monoclinic CuSiS<sub>3</sub> (C2/m) by rVV10 => density of states within about 0.2 eV of the Fermi level 0.502 states/eV per atom, spin polarisation near the Fermi level -32.74 %, shear modulus (Hill average) 16.45 GPa, Young's modulus (Hill average) 41.49 GPa, largest spin moment on one atom 0.189 μB, Poisson's ratio (Hill average) 0.261
rhombohedral ScNbP<sub>2</sub> (R-3m), on the lattice of ScZrP2 by r2SCAN meta-GGA => density of states within about 0.2 eV of the Fermi level 0.418 states/eV per atom, mean Fermi velocity 4.564 10⁵ m/s
tetragonal Cd<sub>3</sub>TiRh<sub>4</sub> (P4/mmm) by HSE06 hybrid DFT => density of states within about 0.2 eV of the Fermi level 0.340 states/eV per atom
Hf2V3Co (R-3m) by WC => density of states within about 0.2 eV of the Fermi level 0.820 states/eV per atom
tetragonal Y<sub>2</sub>BiO<sub>2</sub> (I4/mmm), +1.2% biaxial strain in the (100) plane by GGA-PBEsol => density of states within about 0.2 eV of the Fermi level 0.120 states/eV per atom, energy relative to the unstrained cell 1.548 meV/atom, mean in-plane stress, positive in tension 1.180 GPa
tetragonal NiAu (P4/nmm), at 8 GPa by DFT-LDA => density of states within about 0.2 eV of the Fermi level 1.117 states/eV per atom, mean Fermi velocity 2.236 10⁵ m/s, spin polarisation near the Fermi level -54.29 %, largest spin moment on one atom 0.406 μB
tetragonal ZrNbGe<sub>2</sub>Sb<sub>2</sub> (P4mm), -2% biaxial strain in the (001) plane by r2SCAN meta-GGA => density of states within about 0.2 eV of the Fermi level 0.265 states/eV per atom, energy relative to the unstrained cell 12.61 meV/atom, mean in-plane stress, positive in tension -5.195 GPa
cubic HgAl<sub>2</sub> (Fm-3m), on the lattice of AuAl2 by HSE12+SOC => density of states within about 0.2 eV of the Fermi level 0.173 states/eV per atom, mean Fermi velocity 9.280 10⁵ m/s